Simulation summary

- InGaAl3P5 [Imm2], -1% biaxial strain in the (001) plane: DFT-PBEsol calculated VBM–CBM gap 1.34 eV
- Fr4K2I5Br [C2/m]: DFT-HSE06 calculated VBM–CBM gap 4.51 eV
- Al2Se3 [Cc], under biaxial strain of +2% in the (001) plane: HLE16 average high-frequency dielectric constant 4.638, isotropically averaged refractive index n(λ → ∞) 2.154
- CsCdYF6 [P312]: DFT-HSE06 (remark: doubtful) orientationally averaged effective hole mass (harmonic average) 5.909 m_e